## O vacancy close to the Si(111)/SiO2 interface, 1.0 Å from interface 2 in a-SiO2, coordinated by 2 Si
HSE06 hybrid DFT results
remark: one site in one model; one charge is only metastable; not converged with the cell's size; this method missed its lab check
E_t − E_v (+2/0), a-SiO2: 2.53 eV
E_C − E_t (+2/0, a-SiO2): 4.94 eV

## interstitial O2 in amorphous InGaZnO_x (In:Ga:Zn = 10:1:1), at a site next to a void, relaxing in charge state 0 to triplet O2 with one O–In bond of 2.64 Å and the other O not bonded to any metal, Fermi level at the CBM, relative to O2 gas
HSE06 hybrid DFT results
remark: a learned potential made the glass; not checked against measurements, and a related check on crystals missed; without dispersion; one site in one model
E_form, charge state 0: 1.45 eV
E_form, charge state -1: 0.97 eV

## pair of neutral Kr and Sn atoms in vacuum, lowest-energy electronic solution found, vs. two non-interacting atoms
scalar-relativistic MP2 results
remark: not checked against measurements
pair potential V(r) at r = 0.9 Å: 343.9 eV
pair potential V(r) at r = 1 Å: 219.3 eV
pair potential V(r) at r = 1.1 Å: 144.8 eV
pair potential V(r) at r = 1.2 Å: 98.24 eV
pair potential V(r) at r = 1.3 Å: 67.75 eV
pair potential V(r) at r = 1.4 Å: 47.09 eV

## magnesium oxide (No. 225), substitutional antimony on the magnesium site (SbMg), Δμ_i = 0 for all elements, relative to the elemental phases
r²SCAN with HSE06 band edges results
remark: not checked against measurements
formation energy with the Fermi level at midgap: 7.03 eV
lowest-formation-energy charge state at midgap: 1 e

## melt-quenched amorphous InGaZnO4 (quench rate 3 K/ps), In atom (neighbours O at 2.11, 2.16, 2.17 and 2.25 Å; nearest metal Zn at 2.90 Å; 4.98 Å from the defect) with the most spin in its sphere at an O vacancy holding one H (charge 0; as H on metal; the missing O was bonded to 1 In, 1 Ga and 1 Zn; nearest metals Zn at 1.7 Å, In at 2.0 Å, Ga at 2.4 Å, Ga at 3.4 Å and Ga at 3.6 Å)
LAK on r²SCAN geometries results
remark: a learned potential made the glass; this form is never the stable one in HSE06
local s spin magnetization inside the PAW sphere: 0.079 electrons
on-site p spin magnetisation within the PAW radius: 0.060 electrons
on-site d spin population (PAW sphere): 0.012 electrons

## dissociative attachment process e + BH2(PH3) → H + BH(PH3)⁻ in the gas phase
B2GP-PLYP-D3(BJ)//ωB97X-D3(BJ) results
remark: not checked against measurements
thermochemical threshold E_th(0 K): 3.79 eV

## an O vacancy in amorphous In-Ga-Zn oxide (In:Ga:Zn = 5:1:6), Fermi level at the conduction band minimum, against ½O2
DD-PBE0 results
remark: a learned potential made the glass; not checked against measurements
σ(E_f) over sites, q = +2: 0.62 eV

## β-silicon nitride, interstitial titanium atom (Ti_i), spin state with total moment 1 μB for defect charge -1 and 0 μB for defect charge -2
HISS results
remark: one charge is never the lowest (negative U); a lower electronic state was found; such barriers missed their lab check, and real ones can be far lower
classical electron capture barrier at charge -1 from the configuration coordinate diagram: 0.00 eV
E_b (Marcus), electron capture, q = -1: 0.00 eV

## w-GaN with a 180° domain wall on (11-20), armchair 180° wall, a-lattice strained biaxially by -4%, ⊥ P_s
LDA on r²SCAN+rVV10 geometries results
remark: not checked against measurements
domain-wall energy: 514 mJ/m²
DW migration barrier (whole wall, one step): 459.1 mJ/m²

## gaseous TaCl5(OH2)⁻, doublet, anion of: aquapentachlorotantalum
ωB97X-D3(BJ) results
most positive spin population of an individual chlorine atom from Hirshfeld analysis: 0.07
Hirshfeld spin population on the aqua ligand: 0.02

## surface reaction CH2CH2OH_ads → CH2CHOH_ads + H_ads on single-crystal Ni(111)
harmonic transition-state theory on RPBE//rev-vdW-DF2 results
lg(k_fwd/s⁻¹) at 200 °C: 7.7
lg(k_fwd/s⁻¹) at 300 °C: 8.6
lg(k_fwd/s⁻¹) at 400 °C: 9.3
common logarithm of the rate constant of the back reaction in s⁻¹ per site, at 300 °C and unit coverages: 5.7

## a stack of MoSe2, MoSe2 and WSe2 (bottom to top) in AbA CaC AbA stacking, sites lettered from the bottom, anions in capitals, strained to a common lattice
HSE06 on r²SCAN+rVV10 geometries results
remark: not checked against measurements
projected weight of the lowest-energy conduction band state on layer 2 from the bottom: 100 %
projected weight of the lowest-energy conduction band state on layer 3 from the bottom: 0.00 %